DFT results

The solute Co on the (0001) surface of Ru (P63/mmc) (unreconstructed, with the A step (close-packed, with a square microfacet), on the vicinal (01-19) surface with terraces 10.5 Å wide on average, between A and B steps in turn, one Co per 8.1 Å of step, with Co in place of a top-layer Ru atom at the step's foot) was studied in DFT-PBEsol, where its Δz above the unrelaxed step-edge atoms equals -2.19 Å, its Δx from the unrelaxed step edge (+x towards the lower terrace) equals 1.52 Å and its minimum Co-Ru distance equals 2.55 Å. Within DFT-PBEsol, an atomic C adsorbate on the (110)-oriented surface of W (Im-3m, cubic) (unreconstructed vicinal (5 4 -1) surface, steps along [1-11], terrace width 11.6 Å, one C per 8.2 Å of step length, C at a step site coordinated to 1 step-edge, 1 terrace and 2 step-foot W atoms) is found to have a Δz above the unrelaxed step-edge atoms of -0.87 Å, a Δx from the unrelaxed step edge (+x towards the lower terrace) of 2.10 Å and a minimum C-W distance of 2.12 Å. An atomic H adsorbate on the (111)-oriented surface of Ir (Fm-3m, cubic) (non-reconstructed (332) vicinal, 12.5 Å terraces separated by close-packed type-B steps with triangular microfacets, H at the step in 1-fold coordination with edge Ir, H–H spacing 8.1 Å along the step) was studied in DFT-PBEsol, where its Δz above the unrelaxed step-edge atoms equals 1.54 Å, its Δx from the unrelaxed step edge (+x towards the lower terrace) equals 0.00 Å and its minimum H-Ir distance equals 1.61 Å. Within DFT-PBEsol, an atomic Si adsorbate on the (111)-oriented surface of Cu (Fm-3m, cubic) (Si at the square-microfacet, close-packed A step of an unreconstructed (557) surface (terraces 12.4 Å wide), one Si per 7.6 Å of step edge, with 1 Cu neighbours at the step foot, 1 at the step edge and 2 on the terrace) is found to have a Δz above the unrelaxed step-edge atoms of -0.29 Å, a Δx from the unrelaxed step edge (+x towards the lower terrace) of 2.45 Å and a minimum Si-Cu distance of 2.24 Å.